r²SCAN gives TiNb2B2 (P4/mbm) a transition temperature Tc calculated with μ* set to 0.10 of 1.5 K and a transition temperature Tc calculated with μ* set to 0.16 of 0.24 K.
PBEsol+SOC gives testibiopalladite (PdSbTe) a transition temperature Tc calculated with μ* set to 0.10 of 0.31 K and a transition temperature Tc calculated with μ* set to 0.16 of 0.00 K.